DFT results

- K4GdNp3O12 (Im-3m): r²SCAN shortest Np–O distance 1.99 angstrom, shortest Gd–O distance 2.29 angstrom, shortest K–O distance 3.03 angstrom
- Y2VIr3 (R-3m): r²SCAN cell volume per atom 17.7 Å3/atom
- Ba5TeS4 (C2/m): r2SCAN+rVV10 per-atom electron population of the occupied S(3p) states 5.5, VBM-referenced center of mass of the occupied S 3p partial DOS -1.27 eV
- LiV(PO4)F (LVPF) (P-1): r2SCAN+U shifted to the HSE06 gap static refractive index n(0) 1.69, electronic contribution to the dielectric constant 2.87, refractive index at 589 nm 1.72, optical anisotropy Δn in the long-wavelength limit 0.111, Δn at 589 nm 0.126, V-number 37
- La2YRh2 (P4/mbm): r²SCAN per-atom electron population of the occupied Rh(4d) states 8.4, Rh 4d-band center vs. EF (occupied states) -2.28 eV
- PbBiF5 (P1): HSE calculated smallest direct band-gap energy Eg,dir 5.83 eV, calculated fundamental gap including spin–orbit effects 4.83 eV, calculated lowest direct energy gap with spin–orbit effects 5.06 eV
- Sc2Fe3Ge4 (Fmmm): r²SCAN logarithmic derivative of the magnetic moment with respect to volume 0.91, hydrostatic bulk modulus 103 GPa
- MgMnVO4 (C2221): r2SCAN+U ⟨V_Bader⟩(Mg) 4.6 Å^3, ⟨V_Bader⟩(Mn) 11.7 Å^3, ⟨V_Bader⟩(V) 6.9 Å^3, ⟨V_Bader⟩(O) 13.3 Å^3
- Mn2InO5 (Cmcm): r2SCAN+U EFG tensor eigenvalue Vzz for Mn 3.66 ×10²¹ V/m², asymmetry parameter of the electric field gradient at Mn 0.56, Mn quadrupolar coupling magnitude 29.2 MHz, frequency of the uppermost Mn NQR line 8.31 MHz, EFG tensor eigenvalue Vzz for In -3.41 ×10²¹ V/m², asymmetry parameter of the electric field gradient at In 0.30
- MgHfTi (Cmcm): r²SCAN reflectance (λ = 450 nm) 58 %, reflectance (λ = 550 nm) 63 %, reflectance (λ = 633 nm) 64 %, reflectance (λ = 650 nm) 63 %
- CaTiS3 (calcium titanium sulfide) (Pnma): r²SCAN bulk modulus 82 GPa
- Zn4(P2S6)3 (C2/m): r2SCAN+rVV10 avg. Bader charge (Zn) 0.95 e, avg. Bader charge (P) 1.50 e, avg. Bader charge (S) -0.71 e
- Cs3Na(O2)4 (I-42m): r²SCAN per-atom electron population of the occupied Cs(5p) states 5.9, VBM-referenced center of mass of the occupied Cs 5p partial DOS -8.09 eV, per-atom electron population of the occupied O(2p) states 4.3, VBM-referenced center of mass of the occupied O 2p partial DOS -4.29 eV
- Sr2Cu3Au (Fmmm): r²SCAN cell volume per atom 22.9 Å3/atom
- BiIn3S6 (P21/m): HSE calculated smallest direct band-gap energy Eg,dir 2.38 eV, calculated fundamental gap including spin–orbit effects 1.97 eV, calculated lowest direct energy gap with spin–orbit effects 2.03 eV
- LaY3Ag4 (P4/mmm): r²SCAN shortest Y–Ag distance 3.10 angstrom, shortest La–Ag distance 3.33 angstrom